Calculated properties

PBEsol predicts that MgVBr6 [R-3] (+3% biaxial strain in the (0001) plane) has an average DOS within approximately ±0.2 eV of the Fermi level of 0.627 states/eV per atom, a spin polarisation in the vicinity of the Fermi level of 99.98 %, a maximum local spin moment of 1.206 Bohr magnetons, a strain energy E_s of 5.921 meV per atom and an avg. in-plane stress (+ = tension) of 1.163 GPa.